First-principles data

Task: estimate the r2SCAN+rVV10 result for the band of the bend of OH bonded to Hf and Si (mixed with the Si-O stretch of OH bonded to Si; bend of OH bonded to Si; the higher in wavenumber of 2 such; 2 modes per cell) at the reacting site before the step Hf-O-H* + AlMe3 → Hf-O-AlMe2* + CH4 (earlier: HfCl4 binds at O-H and loses Cl as HCl, then H2O replaces the grafted group's Cl with OH, releasing HCl (three times)) on Q³ α-cristobalite SiO2(101) surface (4.9 SiOH nm⁻²) (1.6 nm² surface cell) (remark: not checked against measurements).
Answer: infrared intensity (per cell, field normal to the surface) 17 km/mol